Calculated properties

Within r2SCAN, the nearest metal to an H on metal at an O vacancy holding one H (charge -1; with two electrons trapped on metals) in amorphous InGaZnO$_4$ with a low mass density of 5.53 g cm⁻³ (remark: such values missed their lab check; a learned potential made the glass; some sites may ionize in a larger cell; some sites aren't minima in HSE06; some sites include a lasting rearrangement of the glass; most sites are probably less stable than at charge +1) is found to have a gallium-71 quadrupolar coupling magnitude C_Q averaged across 15 sites where the atom is gallium of 20.9 MHz, a minimum magnitude of C_Q(⁷¹Ga) over 15 such Ga sites of 11.0 MHz, an upper end of the range of unsigned ⁷¹Ga quadrupole couplings C_Q at 15 such gallium sites of 33.7 MHz and a 1σ dispersion of the absolute quadrupole coupling constant C_Q of gallium-71 over 15 sites occupied by gallium of 6.9 MHz.

The nearest metal to an H on metal at an O vacancy holding one H (charge +1) in amorphous In-Ga oxide (In:Ga = 1:1) was studied in LAK on r2SCAN geometries (remark: such values missed their lab check; a learned potential made the glass; some sites include a lasting rearrangement of the glass), where its gallium-71 quadrupolar coupling magnitude C_Q averaged across 17 sites where the atom is gallium equals 16.3 MHz, its minimum magnitude of C_Q(⁷¹Ga) over 17 such Ga sites equals 7.0 MHz, its upper end of the range of unsigned ⁷¹Ga quadrupole couplings C_Q at 17 such gallium sites equals 27.6 MHz, its 1σ dispersion of the absolute quadrupole coupling constant C_Q of gallium-71 over 17 sites occupied by gallium equals 5.5 MHz, its mean magnitude of the ⁷¹Ga quadrupole coupling constant C_Q over the 10 sites bonded to 3 O and 1 H equals 16.5 MHz and its mean magnitude of the ⁷¹Ga quadrupole coupling constant C_Q over the 7 sites bonded to 4 O and 1 H equals 16.0 MHz.